crystal, system, method, ⟨d(Be–O)⟩ over 2 O neighbors of the defect Be [angstrom], net μ_spin [μ_B]
monoclinic gallium oxide, "Be substitutional on Ga complexed with a Ge substitutional on Ga, C1-symmetric defect at the 4-fold Ga site, q = +1", r2SCAN, 1.636, 1